Computed values

Crystal	Space group	System	expt.	Method	Remark	Result
aqueous [HfCl3(OH)(H2O)2] complex	-	S = 0 state in an octahedral environment	-	B3LYP-D4/C-PCM with 12 explicit outer waters	-	average Hf–Cl bond length 2.486 Å; mean Hf–O(hydroxido) bond length 1.971 Å; mean Hf–O(water) bond distance 2.216 Å; number of hydrogen bonds accepted from the solute by outer-shell water molecules 5; nHB accepted from outer-shell waters 3
a-HfO2 with a surface OH coverage of 6.7 per nm²	-	(cyclopentadienyl)tris(dimethylamido)hafnium adsorbed on a full inhibitor layer of butylamine (bound by BuNH2 + OH* → C4H10N* + H2O; 4.2 per nm²), less one molecule per cell,, 1.19 nm² surface unit cell, gas-phase pressure of 10 Pa	-	transition-state theory on r2SCAN+rVV10	not checked against measurements; one patch of a glass that a learned potential made; with estimated vibrations	common logarithm of the fraction of sites occupied by the intact molecule at equilibrium at 250 °C, disregarding reactions -8.3
CH3C on Ir(111)	-	slab area 1.03 × 10⁻¹⁴ cm² per cell	-	rev-vdW-DF2	-	surface work function at 1.0 adsorbates/nm² 5.28 eV; layer-averaged Bader charge of the adsorbates at a surface density of 1.0 nm⁻² -0.21 e; surface work function at 2.9 adsorbates/nm² 4.56 eV; layer-averaged Bader charge of the adsorbates at a surface density of 2.9 nm⁻² -0.23 e; surface work function at 3.9 adsorbates/nm² 4.30 eV; layer-averaged Bader charge of the adsorbates at a surface density of 3.9 nm⁻² -0.25 e
amorphous SiO2 with 4.1 OH per nm²	-	reaction O-H* + HfCp2Cl2 → O-Hf(C5H5)Cl2* + CpH (HfCp2Cl2 = dichlorobis(cyclopentadienyl)hafnium) at a full inhibitor layer of bis(dimethylamino)dimethylsilane (bound by SiMe2(NMe2)2 + H* → SiC4H12N* + C2H7N; 2.1 per nm²), less one molecule per cell,, 1.45 nm² cell, gas at 10 Pa	-	transition-state theory on rev-vdW-DF2//r2SCAN+rVV10	not checked against measurements; one patch of a glass that a learned potential made; the reference layer relaxed to a lower form; the slab has a lower form; with estimated vibrations	log10(k/s⁻¹) from the adsorbed state at 250 °C -1.7
subsurface interstitial H under the Si-terminated IrSi(011) surface	-	axes b < a < c, 1.3 H atoms/nm², most stable site up to 2.15 Å deep	-	RPBE on rescaled rev-vdW-DF2 geometries	the same calculation in rev-vdW-DF2 missed its lab check on pure metals	E_abs(H) vs. ½ H2(g) (exothermic if < 0) 0.74 eV; energy relative to adsorbed H 1.05 eV
a free-standing (111) film of 8 cation layers cut from polar orthorhombic (Pca21) Hf0.5Zr0.5O2	-	polar axis c, Hf and Zr in alternate planes, with 4 H2O taken up on each face and 1 × (H⁺ taken off on the positive face and H⁺ added on the negative face) per 45 Å² cell	-	r2SCAN+rVV10	not checked against measurements	mean cation Bader charge QB in cation layer 7 from the positively polarised surface 2.67 e; mean cation Bader charge QB in cation layer 8 from the positively polarised surface 2.67 e
diamond cubic Si	-	manganese in an interstitial position, charge +2, spin 5/2, about Td symmetry, nucleus: Si with 4 Si at 2.35 to 2.36 Å, 4.54 Å from the atom with the most spin, mean of 12 alike	-	HSE	the isotropic part lacks core polarization	²⁹Si A-tensor principal component of least magnitude -0.80 MHz; ²⁹Si hyperfine parameter A2 (principal values ordered by magnitude) -0.84 MHz; ²⁹Si HF tensor principal value Aii (largest in magnitude) -1.53 MHz
breaking of the Si–O bond by aqueous H3PO4 in a Si(NH2)(OH)2-OSiH3 cluster representing silicon oxynitride	-	3 additional explicit water molecules, 1 M etchant, associative mechanism	-	ωB97M-V/SMD//B3LYP-D4	this method missed its lab check; probably overstates the barrier, as another protonated group would leave first	maximum Gibbs energy rise from the reactants or any minimum to a later transition state at 25 °C 67.5 kJ/mol; log10 of the pseudo-first-order Eyring rate constant per bond in s⁻¹ at 25 °C and 1 mol/L etchant 1.0; per-bond log_10(k_TST/L mol⁻¹ s⁻¹) at 25 °C in the dilute limit 7.3
wurtzite AlN alloyed with Y at 16.7% of the cation sites	-	(0001) film, εxx = εyy = 0%, single SQS cell (Al40Y8N48)	-	r2SCAN+rVV10	not checked against measurements	static dielectric constant perpendicular to c at fixed strain 9.15; low-frequency dielectric constant for E ∥ c, clamped cell 11.35
gaseous MnF2	-	name: manganese difluoride	-	ωB97M-V//ωB97X-D3(BJ)	not checked against measurements	vertical ionization potential 11.60 eV; first adiabatic ionization energy 11.13 eV; EA_vert 1.21 eV; electron affinity (adiabatic) 1.24 eV; anion vertical electron detachment energy (VEDE) 1.28 eV
Co/Si-terminated CoSi(100) with an adlayer of H atoms	-	slab area 1.17 × 10⁻¹⁴ cm² per cell	-	RPBE//rev-vdW-DF2	not checked against measurements	mean energy of formation per adsorbate from H2(g) at 0.9 per nm² -0.12 eV; mean energy of formation per adsorbate from H2(g) at 7.7 per nm² -0.14 eV; mean energy of formation per adsorbate from H2(g) at 10.2 per nm² -0.14 eV; mean energy of formation per adsorbate from H2(g) at 12.8 per nm² -0.09 eV; mean energy of formation per adsorbate from H2(g) at 15.4 per nm² -0.04 eV; mean energy of formation per adsorbate from H2(g) at 17.9 per nm² -0.02 eV
gaseous ZrEt⁺	-	triplet, rearranged, cation of: ethylzirconium	-	r2SCAN-D4//ωB97X-D3(BJ)	the singlet is spin-contaminated, so the true gap is probably about twice this	Eel(S = 0) − Eel(S = 1) 0.23 eV
polar orthorhombic (Pca21) ZrO2 with Sr on 6.25% of the cation sites and compensating vacancies on 3.12% of the O sites, with the dopants filling adjacent cation planes in turn, normal to the polar phase's c axis	-	stress-free, Zr30Sr2O62 cell, uniform polarization reversal with oxygen crossing the cation planes, through Pbcm	-	r2SCAN+rVV10	-	mean anion–cation relative displacement 0.670 Å; mean effective charge of an anion over its switching displacement -1.99 e
Ni3Si	Pm-3m, cubic	V_Si–C complex, C coordinated by 4 Ni, vacancy formation energy included, referenced to diamond and elemental Si	-	RPBE on rescaled r2SCAN geometries	not checked against measurements	E_sol (no ZPE) 4.12 eV
a-InGaZnO4 at a low density of 5.24 g/cm³	-	O atom (bonded to 2 Ga and 2 Zn; 3.66 Å from the defect) at an O vacancy holding two H (charge +2; as one H on metal and a hydroxyl; the missing O was bonded to 2 In and 2 Zn; nearest metals In at 2.0 Å, In at 2.2 Å, Zn at 2.2 Å, Zn at 2.3 Å and Ga at 3.4 Å)	-	HSE06 on r2SCAN geometries	such values missed their lab check; a learned potential made the glass	¹⁷O quadrupolar coupling constant C_Q -3.33 MHz
Al2Cu	I4/mcm, tetragonal	palladium diffusing by the vacancy mechanism, Al-substitutional, in a pair with V_Al, rich limits at Δμi = 0 or zero vacancy formation energy, whichever is reached first, without other compounds	-	RPBE on r2SCAN geometries	the same calculation in r2SCAN missed its lab check; diffusion in real samples may be far faster	Ea for diffusion, equilibrium cv, Cu-rich 1.59 eV; Ea for diffusion, equilibrium cv, Al-rich 1.82 eV
polar orthorhombic (Pca21) Hf0.5Zr0.5O2 with Gd on 6.25% of the cation sites, Ti on 3.12% of the cation sites and compensating vacancies on 1.56% of the O sites	-	stress-free, one quasi-random Zr15Hf14Gd2TiO63 cell, uniform polarization reversal with oxygen crossing the cation planes, through Pbcm	-	r²SCAN	not checked against measurements	ferroelectric switching barrier 146.2 meV per formula unit; E_reversed − E_initial (dopants fixed in place) 9.8 meV per formula unit; spontaneous polarization Ps (half the switched charge along c) 68.7 μC cm⁻²
AlN	P6_3mc, hexagonal	wurtzite, uniaxial compression along [2-1-10], all other stress components relaxed	-	GGA-PBEsol	-	compressive true stress σ_true at 0.8% compressive strain 2.59 GPa; compressive true stress σ_true at 2% compressive strain 6.64 GPa; compressive true stress σ_true at 4% compressive strain 14.1 GPa; compressive true stress σ_true at 6% compressive strain 22.3 GPa; compressive true stress σ_true at 8% compressive strain 31.4 GPa; compressive true stress σ_true at 10% compressive strain 41.7 GPa
amorphous In-Ga-Zn oxide (In:Ga:Zn = 1:1:2)	-	O atom (bonded to 2 In and 2 Zn; 3.87 Å from the defect) at an O vacancy holding one H (charge +1; as H on metal; the missing O was bonded to 3 In and 1 Zn; nearest metals Zn at 1.9 Å, In at 2.2 Å, In at 2.3 Å, In at 2.7 Å and Zn at 3.6 Å)	-	r²SCAN	such values missed their lab check; a learned potential made the glass; includes a lasting rearrangement of the glass	¹⁷O quadrupolar coupling constant C_Q 1.93 MHz; asymmetry parameter of the nuclear quadrupole interaction 0.85
Zr2InC MAX phase	P63/mmc	-	a = 3.34, c = 14.91 Å (MAX phase)	r²SCAN	-	a-axis length 3.363 Å; c-axis lattice parameter 15.037 Å
bare Pt(111) surface	-	reaction HfCl4 → HfCl3* + Cl* at a full inhibitor layer of acetic acid (bound by AcOH → C2H3O2* + ½ H2; 7.2 per nm²), 1.67 nm² surface unit cell, gas-phase pressure of 10 Pa	-	transition-state theory on rev-vdW-DF2//r2SCAN+rVV10	not checked against measurements; a higher saddle may lie on the way; from a constrained structure, not a true saddle; includes a rearrangement of the surface; the inhibitors move aside, over an unknown barrier; the top may be a constrained point on the way into the layer; with estimated vibrations	log10(k/s⁻¹) from the adsorbed state at 250 °C 6.7
product complex of the gas-phase silylation Al(CH3CH(CH3)O)(CH3)2 + Si2H6 → Al(SiH3)(CH3)2 + SiH3OCH(CH3)2	-	singlet state	-	ωB97M-V//ωB97X-D3(BJ)	not checked against measurements	ΔH(298 K) relative to separated reactants -32.9 kJ/mol
single Cr atom on suspended pristine graphene, 6% biaxial tension applied	-	-	-	r2SCAN+rVV10	this method missed its lab check	E_ads at the most favorable site, referenced to the isolated atom, positive for binding 0.80 eV; penetration transition-state energy vs. free atom 2.37 eV; lowest-energy-site energy with respect to bulk chromium 2.95 eV; formation energy of the pass-through transition state, referenced to bulk Cr 6.12 eV
normal Si-Si bond near the interface between nitrided SiO2 and Si(001)	-	1.2 Å into the Si from interface 1, total charge 0, reaction: Si-Si + H2O → Si-OH + H-Si	-	RPBE	one path at one site in one model; not checked against measurements	Ea (forward) 1.98 eV; activation energy of the reverse reaction 1.28 eV; energy of the final state relative to the initial state 0.70 eV